DFT results

Calculations on a neutral Pb monovacancy in Pb2FeTaO6 [Amm2] (vs. pure elements, 30 atoms/cell) with vdW-DF (remark: not the ground state; doubtful: it includes the strain energy of another functional's geometry) yield a formation energy E_f of 1.9 eV.
With PET-OMAD-S (machine-learned potential), we obtain for a neutral Si-on-Sn antisite (4-fold site) in Sn3Ge2SiN8 [Cm] (28-atom cell, from the pure elements) (remark: doubtful: the cell isn't fully relaxed) a formation energy E_f of -1.7 eV.
Calculations on neutral F in an interstitial position in ordered Sc0.625In0.375N [Cmmm] (vs. pure elements, 32 atoms/cell) with PET-MAD-S 1.6+D3(BJ) (machine-learned potential) yield a formation energy E_f of 1.2 eV.
With r²SCAN+rVV10, we obtain for neutral Cu in an interstitial position in Zn7Se6Te [Imm2] (vs. pure elements, 28 atoms/cell) a formation energy E_f of 2.7 eV.